First-principles data

Task: estimate the r2SCAN result for a two-dimensional (2D) nanosheet of MoSe6VW in #8 (2-layer stack).
Answer: ionization energy 5.29 eV

Q: What does PBEsol+D3(BJ) give for neutral O_i in CdMgSSe in #8 (36-atom cell, chemical potentials of the pure elements) (remark: doubtful: it includes the strain energy of another functional's geometry)?
A: The defect formation enthalpy ΔH_f is -1.01 eV.

Task: estimate the BEEF-vdW result for Ca_Ba (12-fold site) in Ba2InSr in #99 (1 out of 16) (remark: doubtful: it includes the strain energy of another functional's geometry).
Answer: substitutional energy 0.02 eV

Q: What does r2SCAN give for a CrCsTe2(11-20) slab in #166 (slab thickness = 4.1 Å)?
A: The surface energy σ is 0.21 J/m2.

Q: What does r2SCAN give for Li substituting for Pd in CaPd4Sn2 in I4/mcm (1 in 16)?
A: The N(E) within ~0.4 eV of E_F is 0.381 states/eV per atom.

Task: estimate the HSEsol result for D019 Mg3Y.
Answer: N(E) within ~0.4 eV of E_F 0.621 states/eV per atom

Q: What does SevenNet-0 (machine-learned potential) give for Al4BaS6Se in #1 (pair arrangement: intermediate)?
A: The E_int of the pair (< 0 for attraction) is -0.002 eV.

Task: estimate the r2SCAN result for Mn_V in Fe8V4Y in #139 (1 out of 8) (remark: doubtful).
Answer: N(E) within ~0.4 eV of E_F 0.736 states/eV per atom, spin polarization P close to the Fermi level -1.38 %, total spin moment m_s of the cell 24.16 μ_B and largest single-site spin moment (m_max) 2.548 μ_B

Task: estimate the HSE06 result for neutral V_N (site 3 of 6) in InN6Sc4Y in #156 (36 atoms per supercell).
Answer: calculated largest energy gap near the Fermi level 0.939 eV and calculated gap between the highest occupied and lowest unoccupied levels 0.000 eV

Task: estimate the r2SCAN+D3(BJ) result for P_Se (site 2 of 5) in Pt5SSe5Te4 in #156 (1 out of 15).
Answer: N(E) within ~0.4 eV of E_F 0.273 states/eV per atom

Q: What does HSE06 give for α-Ga2O3 in #167?
A: The calculated energy band gap is 4.64 eV.
In the lab, it shows a band gap of 5.1 eV (α, corundum).

Q: What does r2SCAN+D3(BJ) give for a two-dimensional (2D) nanosheet of GeSeTe in #156 (1-layer slab)?
A: The enthalpy of formation is 0.07 eV atom⁻¹.

Q: What does HSE06 give for a Co2CuTi2(100) slab in #127 (slab thickness = 6.7 Å)?
A: The N(E) within ~0.2 eV of E_F is 0.580 states/eV per atom.

Task: estimate the HSE06 result for a neutral Sr-on-Rh antisite (site 3 of 3) in Sr2YRh4Sb3 in P-4m2 (30-atom cell, from the pure elements) (remark: doubtful: it includes the strain energy of another functional's geometry).
Answer: defect formation enthalpy ΔH_f 3.08 eV

Q: What does r2SCAN give for a neutral Cs vacancy in Cs2Li2ZrSe4 in C222 (36-atom cell)?
A: The mean radial shift ⟨Δr⟩ of the defect's first neighbours (negative if inward) is -0.024 Å and the maximum host-atom displacement is 0.351 Å.

Task: estimate the HSE06 result for a neutral Ru-on-Ir antisite in W3Mo3RuIr in R3 (32-atom cell, from the pure elements) (remark: doubtful: it includes the strain energy of another functional's geometry).
Answer: defect formation enthalpy ΔH_f 0.51 eV

Q: What does HSE06 give for neutral V_In (site 2 of 2) in ordered In0.75Al0.25P in #121 (32-atom cell, chemical potentials of the pure elements) (remark: doubtful: it includes the strain energy of another functional's geometry)?
A: The defect formation enthalpy ΔH_f is 5.04 eV.

Task: estimate the vdW-DF-C09 result for MoS3SeTa in #160 (remark: doubtful: the cells may differ in a second way, such as a distortion that only some of them made, so their differences needn't come from the stated change).
Answer: N(E) within ~0.4 eV of E_F 0.370 states/eV per atom

Q: What does mBEEF give for STeW in #1?
A: The calculated largest energy gap near the Fermi level is 0.627 eV and the calculated gap between the highest occupied and lowest unoccupied levels is 0.627 eV.

Task: estimate the HISS result for the (001) surface of LiYF4 in I41/a (13.3 Å film).
Answer: calculated energy band gap 10.06 eV
Measurements on bulk LiYF4 (scheelite, I41/a) find a band gap of 10.3 eV (single crystal).

Q: What does r2SCAN give for an AgBa2Sr(11-20) slab in #160 (slab thickness = 9.0 Å)?
A: The work function is 2.42 eV.

Q: What does r2SCAN give for NiAgCu2In2 in P3m1?
A: The enthalpy of formation is 0.01 eV atom⁻¹.

Q: What does BEEF-vdW give for ordered Ba1.5Sr1.5Mg in #12?
A: The N(E) within ~0.4 eV of E_F is 1.292 states/eV per atom.

Q: What does LDA give for Cd2HgO3 in #44?
A: The lowest Γ-point phonon frequency excluding acoustic modes (imaginary reported as negative) is 25.63 cm⁻¹.

Q: What does SOGGA11 give for NbTaVW9 in #44?
A: The cell volume per atom is 16.2 Å^3/atom.

Task: estimate the HSE06 result for a CuFrO2(100) slab in #63 (slab thickness = 11.0 Å).
Answer: ⟨d_NN⟩ 2.096 Å, slab thickness d between the centres of the outermost atoms 8.551 Å and min. internuclear distance 1.811 Å

Q: What does r2SCAN give for BC4NbZr5 in #12?
A: The calculated energy band gap is 0.00 eV.

Task: estimate the HSE06 result for Al substituting for Ru in L12 NbRu3 in Pm-3m (1 in 24).
Answer: N(E) within ~0.4 eV of E_F 0.792 states/eV per atom

Task: estimate the PET-OMAD-S (machine-learned potential) result for the (11-20) surface of NaCd4As3 in R-3m (6.7 Å film).
Answer: surface energy σ 0.53 J/m2

Q: What does r2SCAN+SOC give for a GaGeLaZn2(010) slab in #44 (slab thickness = 4.3 Å)?
A: The work function is 4.26 eV.

Task: estimate the LDA result for As2Ni2U in #67.
Answer: N(E) within ~0.4 eV of E_F 1.613 states/eV per atom, spin polarization P close to the Fermi level 67.21 % and largest single-site spin moment (m_max) 1.853 μ_B

Q: What does PBEsol give for Mo6Nb in #166?
A: The cell volume per atom is 15.6 Å^3/atom.